Computed values

HSE06-D3(BJ)//r2SCAN+rVV10 predicts that the reaction [C8H17S]* + Hf(NMe2)4 → NMe2* + [C8H17S]Hf(NMe2)3 (Hf(NMe2)4 = tetrakis(dimethylamido)hafnium) at a full inhibitor layer of 1-octanethiol (bound by OctSH + OH* → C8H17S* + H2O; 4.2 per nm²), less one molecule per cell, on OH-terminated amorphous HfO2 (6.7 OH nm⁻²) (1.19 nm² cell) (remark: not checked against measurements; from a constrained structure, not a true saddle; one patch of a glass that a learned potential made; the products lie above the transition state) has a transition-state energy referenced to the reactants at infinite separation of 0.00 eV.